Simulation summary

Crystal	Space group	Functional	Result
La₃Ag₄In₄	Immm, #71	DFT-r2SCAN	volume magnetization μ0M 0.042 T; spin polarization at the Fermi level 3 %
EuBiVO₅	P1̄, #2	DFT-r2SCAN	theoretical band gap of the insulating spin channel 3.45 eV
Mg5Al	P1	DFT-r2SCAN	modulus of elasticity in shear 20.6 GPa; tensile modulus 53.5 GPa; Poisson's ratio 0.30; ρ_calc 1.93 g cm⁻³; bulk modulus −V(∂P/∂V) 44.3 GPa; elastic anisotropy index Aᵁ 0.16
MnSb₂O₆Te	C2/c, #15	r²SCAN+U	magnetic moment 0.00 Bohr magnetons per atom
Nb6RhC4	Cmcm	DFT-r2SCAN	Im ε_inter at ħω = 3 eV 15; Im ε_inter at ħω = 5 eV 12
IrPtGe2	P21/m	DFT-r2SCAN	L* value 74; a* value 1; b* (CIELAB color) 0.00; metric chroma C*ab 1
Li₂SrNpBr₈	P1̄, #2	DFT-HSE06	theoretical minimum direct band gap 2.91 eV
h-erbium manganite	-	r²SCAN+U	EFG tensor eigenvalue Vzz for Mn 1.22 ×10²¹ V/m²; EFG asymmetry parameter η at the Mn site 0.22; magnitude of the Mn quadrupole coupling constant 9.72 MHz; highest Mn NQR frequency 2.89 MHz